GaAlN2 (space group P3m1, #156), -1.5% uniaxial strain along [1-100] | GW (G₀W₀@LDA) | calculated electronic band gap: 4.33 eV
silica (space group Pna21, #33) | PBE | effective mass of electrons: 0.55 m₀ [lab value: SiO2 (amorphous): electron mass = 0.5 m_e (film, tunnelling effective mass, thermally grown thin oxide, Fowler-Nordheim tunnelling)]
In2GaAl3N6 (space group P3m1, #156) | PET-OMAD-S+D3(BJ) (machine-learned potential) | min. optical phonon freq. at Γ (imag. as negative): 82.76 cm-1
RbKSn2O3 (space group R-3m, #166) | PBEsol | min. optical phonon freq. at Γ (imag. as negative): -50.63 cm-1
LaBiGa2O6 (space group P-3m1, #164) | r²SCAN | reciprocal of the direction-averaged inverse hole effective mass: 2.423 m₀
CsAgF3 perovskite (space group I4/mcm) | r²SCAN | calculated electronic band gap: 0.00 eV
Li2NbBiO6 (space group R-3), +0.8% biaxial strain in the (0001) plane | PBEsol | volume per atom: 11.3 Å^3/atom
europium telluride (space group Fm-3m, #225) | MACE-MPA-0 (machine-learned potential) | formation energy per atom: -1.71 eV atom⁻¹ [lab value: formation enthalpy = -389.9 kJ/mol]
TaMoTe4 (space group P-6m2, #187), +1.2% biaxial strain in the (0001) plane | rev-vdW-DF2 | unit-cell parameter a: 3.649 Å | length of lattice vector c: 13.78 Å | ρ: 8.231 g/cm3 | mean nearest-neighbour distance: 2.776 Å | minimum first-shell coordination distance d_min of Ta: 2.798 Å | longest center-to-vertex distance in the Ta coordination polyhedron: 2.798 Å
wurtzite zinc oxide (space group P63mc, #186) | HSE03 | calculated electronic band gap: 2.26 eV [lab value: band gap = 3.2 eV (300 K)]
MgH4ZnO4 (space group P2/m, #10), -1.2% biaxial strain in the (100) plane | PBE+D3(BJ) | unit-cell parameter a: 4.599 Å | b: 3.145 Å | length of lattice vector c: 5.442 Å | ρ: 3.327 g/cm3 | mean nearest-neighbour distance: 1.197 Å | minimum first-shell coordination distance d_min of H: 0.972 Å
EuCo9Au4 (space group I4/mcm, #140) | PBE+U | formation energy per atom: 0.07 eV atom⁻¹
AgPS2 (space group R-3, #148) | PBE | effective mass of electrons: 1.72 m₀
TiGeO4 (space group Cmmm) | PBE | formation energy per atom: -2.32 eV atom⁻¹
Ti3PdSi4 (space group Pm, #6), +2% biaxial strain in the (001) plane | LAK | near-Fermi-level density of states (DOS, window half-width ≈ 0.2 eV): 0.562 states/eV per atom
BaSr2Hf3O9 (space group P4/mmm, #123) | HSE06 | calculated electronic band gap: 5.21 eV